First-principles data

crystal; symmetry; case; functional; remark; result
Zn5Sr; Pnma; r2SCAN structure, axes b < c < a; LAK; -; areal ballistic conductance for transport normal to the (111) plane 0.378 ×10¹⁵ S/m²
CoMo2B2; Immm; r2SCAN structure, axes a < b < c; LAK; -; areal ballistic conductance for transport normal to the (111) plane 0.747 ×10¹⁵ S/m²
AuCd-type IrMo; -; r2SCAN structure, axes b < a < c; r2SCAN + SOC; -; areal ballistic conductance for transport normal to the (111) plane 1.07 ×10¹⁵ S/m²
PtScGe; Pnma; r2SCAN structure, axes b < a < c; r2SCAN meta-GGA; -; areal ballistic conductance for transport normal to the (111) plane 0.481 ×10¹⁵ S/m²
Rh3YSi2; Imma; r2SCAN structure, axes c < a < b; DFT (PBEsol); -; areal ballistic conductance for transport normal to the (111) plane 0.211 ×10¹⁵ S/m²
SnCuNi2; Fm-3m; r2SCAN structure; r2SCAN + SOC; the lattice has imaginary phonons at 295 K in one or more functionals; "areal ballistic conductance for transport normal to the (001) plane 1.06 ×10¹⁵ S/m²; areal ballistic conductance for transport normal to the (110) plane 1.04 ×10¹⁵ S/m²; areal ballistic conductance for transport normal to the (111) plane 1.07 ×10¹⁵ S/m²"
VYB4; Pbam; r2SCAN structure, axes c < a < b; DFT (PBEsol); -; areal ballistic conductance for transport normal to the (111) plane 0.195 ×10¹⁵ S/m²
6R-calcium disilicide; -; r2SCAN structure; DFT (PBEsol); -; "areal ballistic conductance for transport normal to the (0001) plane 0.117 ×10¹⁵ S/m²; areal ballistic conductance for transport normal to the (10-10) plane 0.206 ×10¹⁵ S/m²; areal ballistic conductance for transport normal to the (11-20) plane 0.205 ×10¹⁵ S/m²; areal ballistic conductance for transport normal to the (10-11) plane 0.208 ×10¹⁵ S/m²"
eta-AuSn4; Ccce; r2SCAN structure, axes c < a < b; DFT (PBEsol); -; areal ballistic conductance for transport normal to the (111) plane 0.566 ×10¹⁵ S/m²
titanium aluminum carbide 312; P63/mmc; -; LAK; not checked against measurements; "areal ballistic conductance for transport normal to the (0001) plane 0.168 ×10¹⁵ S/m²; areal ballistic conductance for transport normal to the (10-10) plane 0.449 ×10¹⁵ S/m²; areal ballistic conductance for transport normal to the (11-20) plane 0.435 ×10¹⁵ S/m²; areal ballistic conductance for transport normal to the (10-11) plane 0.446 ×10¹⁵ S/m²; orientation-averaged ballistic conductance per unit area 0.371 ×10¹⁵ S/m²"
stage-1 potassium graphite; -; r2SCAN structure, axes a < b < c; r2SCAN meta-GGA; -; "areal ballistic conductance for transport normal to the (001) plane 0.0769 ×10¹⁵ S/m²; areal ballistic conductance for transport normal to the (100) plane 0.478 ×10¹⁵ S/m²; areal ballistic conductance for transport normal to the (010) plane 0.458 ×10¹⁵ S/m²; areal ballistic conductance for transport normal to the (110) plane 0.459 ×10¹⁵ S/m²; areal ballistic conductance for transport normal to the (101) plane 0.467 ×10¹⁵ S/m²; areal ballistic conductance for transport normal to the (011) plane 0.427 ×10¹⁵ S/m²"
RuSb; Pnma; -; TASK; not checked against measurements; "areal ballistic conductance for transport normal to the (111) plane 0.667 ×10¹⁵ S/m²; orientation-averaged ballistic conductance per unit area 0.611 ×10¹⁵ S/m²"
AlB2-type yttrium diboride; -; r2SCAN structure; r2SCAN + SOC; -; "areal ballistic conductance for transport normal to the (0001) plane 0.532 ×10¹⁵ S/m²; areal ballistic conductance for transport normal to the (10-10) plane 0.648 ×10¹⁵ S/m²; areal ballistic conductance for transport normal to the (11-20) plane 0.645 ×10¹⁵ S/m²; areal ballistic conductance for transport normal to the (10-11) plane 0.616 ×10¹⁵ S/m²"
Ba3Sn5; Cmcm; r2SCAN structure, axes b < a < c; r2SCAN meta-GGA; -; areal ballistic conductance for transport normal to the (111) plane 0.185 ×10¹⁵ S/m²
TlAuSb; Pna21; r2SCAN structure, axes c < a < b; r2SCAN + SOC; without dispersion, so weakly bound layers or chains may lie too far apart; "areal ballistic conductance for transport normal to the (001) plane 0.0871 ×10¹⁵ S/m²; areal ballistic conductance for transport normal to the (100) plane 0.0807 ×10¹⁵ S/m²; areal ballistic conductance for transport normal to the (010) plane 0.124 ×10¹⁵ S/m²; areal ballistic conductance for transport normal to the (110) plane 0.0949 ×10¹⁵ S/m²; areal ballistic conductance for transport normal to the (101) plane 0.0921 ×10¹⁵ S/m²; areal ballistic conductance for transport normal to the (011) plane 0.101 ×10¹⁵ S/m²"
Hg3Sr; P63/mmc; r2SCAN structure; HSE06 hybrid DFT; -; "areal ballistic conductance for transport normal to the (0001) plane 0.572 ×10¹⁵ S/m²; areal ballistic conductance for transport normal to the (10-10) plane 0.481 ×10¹⁵ S/m²; areal ballistic conductance for transport normal to the (11-20) plane 0.495 ×10¹⁵ S/m²; areal ballistic conductance for transport normal to the (10-11) plane 0.545 ×10¹⁵ S/m²"
beta-MgAgSb; P4/nmm; r2SCAN structure; r2SCAN meta-GGA; -; "areal ballistic conductance for transport normal to the (001) plane 0.0943 ×10¹⁵ S/m²; areal ballistic conductance for transport normal to the (100) plane 0.0993 ×10¹⁵ S/m²; areal ballistic conductance for transport normal to the (110) plane 0.109 ×10¹⁵ S/m²; areal ballistic conductance for transport normal to the (101) plane 0.106 ×10¹⁵ S/m²; areal ballistic conductance for transport normal to the (111) plane 0.111 ×10¹⁵ S/m²"
Mg2BaLi2Ge2; R-3m; r2SCAN structure; HSE06 hybrid DFT; its Fermi surface is small, so slight doping could change this greatly; "areal ballistic conductance for transport normal to the (0001) plane 0.00986 ×10¹⁵ S/m²; areal ballistic conductance for transport normal to the (10-10) plane 0.0103 ×10¹⁵ S/m²; areal ballistic conductance for transport normal to the (11-20) plane 0.0103 ×10¹⁵ S/m²; areal ballistic conductance for transport normal to the (10-11) plane 0.0103 ×10¹⁵ S/m²"
CsCl-type osmium monosilicide; -; -; r2SCAN meta-GGA; not checked against measurements; "areal ballistic conductance for transport normal to the (001) plane 0.441 ×10¹⁵ S/m²; areal ballistic conductance for transport normal to the (110) plane 0.469 ×10¹⁵ S/m²; areal ballistic conductance for transport normal to the (111) plane 0.483 ×10¹⁵ S/m²; orientation-averaged ballistic conductance per unit area 0.466 ×10¹⁵ S/m²"
Rh3Li; Imm2; r2SCAN structure, axes a < c < b; r2SCAN + SOC; -; "areal ballistic conductance for transport normal to the (001) plane 1.01 ×10¹⁵ S/m²; areal ballistic conductance for transport normal to the (100) plane 1.38 ×10¹⁵ S/m²; areal ballistic conductance for transport normal to the (010) plane 0.768 ×10¹⁵ S/m²; areal ballistic conductance for transport normal to the (110) plane 1.36 ×10¹⁵ S/m²; areal ballistic conductance for transport normal to the (101) plane 1.30 ×10¹⁵ S/m²; areal ballistic conductance for transport normal to the (011) plane 0.997 ×10¹⁵ S/m²"
YNiP; P63/mmc; r2SCAN structure; LAK; -; "areal ballistic conductance for transport normal to the (0001) plane 0.388 ×10¹⁵ S/m²; areal ballistic conductance for transport normal to the (10-10) plane 0.489 ×10¹⁵ S/m²; areal ballistic conductance for transport normal to the (11-20) plane 0.486 ×10¹⁵ S/m²; areal ballistic conductance for transport normal to the (10-11) plane 0.486 ×10¹⁵ S/m²"
Chevrel-phase Mo6TlSe8; -; r2SCAN structure; LAK; -; "areal ballistic conductance for transport normal to the (0001) plane 0.159 ×10¹⁵ S/m²; areal ballistic conductance for transport normal to the (10-10) plane 0.144 ×10¹⁵ S/m²; areal ballistic conductance for transport normal to the (11-20) plane 0.143 ×10¹⁵ S/m²; areal ballistic conductance for transport normal to the (10-11) plane 0.145 ×10¹⁵ S/m²"
Ni4Ca4Ge3; Cmcm; r2SCAN structure, axes a < b < c; HSE06 hybrid DFT; -; areal ballistic conductance for transport normal to the (111) plane 0.483 ×10¹⁵ S/m²
Ti3Pt5; Ibam; r2SCAN structure, axes a < c < b; r2SCAN + SOC; -; "areal ballistic conductance for transport normal to the (001) plane 0.296 ×10¹⁵ S/m²; areal ballistic conductance for transport normal to the (100) plane 0.366 ×10¹⁵ S/m²; areal ballistic conductance for transport normal to the (010) plane 0.239 ×10¹⁵ S/m²; areal ballistic conductance for transport normal to the (110) plane 0.349 ×10¹⁵ S/m²; areal ballistic conductance for transport normal to the (101) plane 0.342 ×10¹⁵ S/m²; areal ballistic conductance for transport normal to the (011) plane 0.288 ×10¹⁵ S/m²"
α-ThSi2-type lanthanum disilicide; I41/amd; r2SCAN structure; LAK; -; "areal ballistic conductance for transport normal to the (001) plane 0.480 ×10¹⁵ S/m²; areal ballistic conductance for transport normal to the (100) plane 0.522 ×10¹⁵ S/m²; areal ballistic conductance for transport normal to the (110) plane 0.528 ×10¹⁵ S/m²; areal ballistic conductance for transport normal to the (101) plane 0.511 ×10¹⁵ S/m²; areal ballistic conductance for transport normal to the (111) plane 0.527 ×10¹⁵ S/m²"
IrSc2; Fd-3m; r2SCAN structure; LAK; -; "areal ballistic conductance for transport normal to the (001) plane 0.248 ×10¹⁵ S/m²; areal ballistic conductance for transport normal to the (110) plane 0.256 ×10¹⁵ S/m²; areal ballistic conductance for transport normal to the (111) plane 0.260 ×10¹⁵ S/m²"
MoSi2-type CuHf2; -; r2SCAN structure; HSE06 hybrid DFT; -; "areal ballistic conductance for transport normal to the (001) plane 0.327 ×10¹⁵ S/m²; areal ballistic conductance for transport normal to the (100) plane 0.459 ×10¹⁵ S/m²; areal ballistic conductance for transport normal to the (110) plane 0.446 ×10¹⁵ S/m²; areal ballistic conductance for transport normal to the (101) plane 0.448 ×10¹⁵ S/m²; areal ballistic conductance for transport normal to the (111) plane 0.444 ×10¹⁵ S/m²"
LiIr3; Imm2; r2SCAN structure, axes a < c < b; LAK; -; areal ballistic conductance for transport normal to the (111) plane 1.08 ×10¹⁵ S/m²
YGe3; Cmcm; r2SCAN structure, axes c < a < b; LAK; -; "areal ballistic conductance for transport normal to the (001) plane 0.557 ×10¹⁵ S/m²; areal ballistic conductance for transport normal to the (100) plane 0.544 ×10¹⁵ S/m²; areal ballistic conductance for transport normal to the (010) plane 0.226 ×10¹⁵ S/m²; areal ballistic conductance for transport normal to the (110) plane 0.538 ×10¹⁵ S/m²; areal ballistic conductance for transport normal to the (101) plane 0.521 ×10¹⁵ S/m²; areal ballistic conductance for transport normal to the (011) plane 0.550 ×10¹⁵ S/m²"
Pd2YSi2; I4/mmm; r2SCAN structure; HSE06 hybrid DFT; -; "areal ballistic conductance for transport normal to the (001) plane 0.817 ×10¹⁵ S/m²; areal ballistic conductance for transport normal to the (100) plane 0.554 ×10¹⁵ S/m²; areal ballistic conductance for transport normal to the (110) plane 0.536 ×10¹⁵ S/m²; areal ballistic conductance for transport normal to the (101) plane 0.617 ×10¹⁵ S/m²; areal ballistic conductance for transport normal to the (111) plane 0.562 ×10¹⁵ S/m²"
Cu2LuSi2; I4/mmm; r2SCAN structure; HSE06 hybrid DFT; -; "areal ballistic conductance for transport normal to the (001) plane 0.380 ×10¹⁵ S/m²; areal ballistic conductance for transport normal to the (100) plane 0.419 ×10¹⁵ S/m²; areal ballistic conductance for transport normal to the (110) plane 0.402 ×10¹⁵ S/m²; areal ballistic conductance for transport normal to the (101) plane 0.417 ×10¹⁵ S/m²; areal ballistic conductance for transport normal to the (111) plane 0.402 ×10¹⁵ S/m²"
TlAu5K3; Imma; r2SCAN structure, axes a < c < b; HSE06 hybrid DFT; -; "areal ballistic conductance for transport normal to the (001) plane 0.177 ×10¹⁵ S/m²; areal ballistic conductance for transport normal to the (100) plane 0.214 ×10¹⁵ S/m²; areal ballistic conductance for transport normal to the (010) plane 0.152 ×10¹⁵ S/m²; areal ballistic conductance for transport normal to the (110) plane 0.212 ×10¹⁵ S/m²; areal ballistic conductance for transport normal to the (101) plane 0.203 ×10¹⁵ S/m²; areal ballistic conductance for transport normal to the (011) plane 0.171 ×10¹⁵ S/m²"